{"formula": "Sc3Mg4In", "sg": "Immm, No. 71", "xc": "DFT (r2SCAN)", "product of resistivity and electron mean free path along the least favourable axis [×10⁻¹⁶ Ω m²]": 36.1}
{"formula": "La6CO2N3", "sg": "C2/m, No. 12", "xc": "DFT (r2SCAN)", "product of resistivity and electron mean free path along the least favourable axis [×10⁻¹⁶ Ω m²]": 36.7}